Simulation summary

Compound; System; Method; Remark; Smallest-magnitude ⁹³Nb A-tensor eigenvalue [MHz]; ⁹³Nb principal hyperfine coupling constant of intermediate magnitude [MHz]; Largest-magnitude ⁹³Nb A-tensor eigenvalue [MHz]; Core-polarisation (CP) term in the isotropic HFCC of niobium-93 [MHz]
monoclinic HfO2; Nb_{Hf}-F_{i}, charge +1, spin 1/2, about C1 symmetry, nucleus: Nb with 7 O at 1.90 to 2.28 Å, part of the defect, 3.88 Å from the atom with the most spin; hybrid DFT (HSE06); transition-metal guests' couplings missed their lab check; 0.27; 0.36; 1.29; 0.01